Compound & Case & Theory & Remark & Result \\
\hline
C in place of one Si atom 5.4 Å below the Si-terminated C49-TiSi2(021) surface & axes a < c < b & RPBE on rescaled rev-vdW-DF2 geometries & the same calculation in rev-vdW-DF2 missed its lab check on pure metals; the real surface would probably be partly covered by its own adatoms & E$_{sub}$ (C from CH$_{4}$(g) − 2 H$_{2}$(g), Si to Si(s)) 3.28 eV \\
single Mg-for-Si substitution 4.9 Å under the mixed Ni–Si termination of NiSi(111) & axes b < a < c & RPBE on rescaled rev-vdW-DF2 geometries & the same calculation in rev-vdW-DF2 missed its lab check on pure metals & energy to replace one silicon atom with magnesium using the elemental solids as reservoirs 0.60 eV \\
N in place of one Ru atom in the top plane of the Ru(10-10) surface & N relaxes off the site & BEEF-vdW on rescaled rev-vdW-DF2 geometries & the same calculation in rev-vdW-DF2 missed its lab check on pure metals; metastable, as the impurity lies lower away from the site & substitution energy E$_{sub}$ with NH$_{3}$ gas minus 3/2 H$_{2}$ as the N reservoir and solid Ru as the Ru reservoir 1.54 eV; E$_{seg}$ (vs. equivalent site 4.6 Å deep, negative when this site is preferred) -2.58 eV \\
Mn in place of one Mo atom 2.3 Å below the stepped Mo(321) surface & - & r2SCAN+rVV10 on rescaled rev-vdW-DF2 geometries & the same calculation in rev-vdW-DF2 missed its lab check on pure metals & substitution energy E$_{sub}$ (references: gas-phase Mn atom, bulk solid Mo) -3.01 eV \\
one substitutional arsenic atom on the molybdenum sublattice 4.6 Å beneath the Mo/Si-terminated (110) facet of tetragonal-phase MoSi$_{2}$ & - & rev-vdW-DF2 & this method missed its lab check on pure metals & substitution energy E$_{sub}$ with AsH$_{3}$ gas minus 3/2 H$_{2}$ as the As reservoir and solid Mo as the Mo reservoir 4.11 eV \\
substitutional Sn impurity at a lattice site 4.3 Å beneath the (111) surface of Rh & - & BEEF-vdW on rescaled rev-vdW-DF2 geometries & the same calculation in rev-vdW-DF2 missed its lab check on pure metals & impurity formation energy E$_{form}$ for Sn in place of Rh, relative to the elemental solids α-Sn and Rh -0.55 eV \\
substitutional Br impurity at a lattice site 1.8 Å beneath the (100) surface of Ir & Br relaxes off the site & RPBE on rescaled rev-vdW-DF2 geometries & the same calculation in rev-vdW-DF2 missed its lab check on pure metals; the real surface reconstructs, unlike this one; metastable, as the impurity lies over 1 eV lower away from the site & ΔE for host + HBr(g) → host with Br replacing one Ir + ½ H$_{2}$(g) + Ir(s) 4.34 eV; E$_{seg}$ (vs. equivalent site 3.8 Å deep, negative when this site is preferred) -0.99 eV \\
single Sn-for-Si substitution 3.8 Å under the mixed Co–Si termination of CoSi$_{2}$(110) & - & BEEF-vdW on rescaled rev-vdW-DF2 geometries & the same calculation in rev-vdW-DF2 missed its lab check on pure metals & impurity formation energy E$_{form}$ for Sn in place of Si, relative to the elemental solids α-Sn and Si 1.72 eV \\